formula, space group, theory, net moment [μB/atom]
magnesium telluride, Pnnm, r2SCAN+rVV10, 0.00
Al2VO4, Imma, r2SCAN+U, 0.00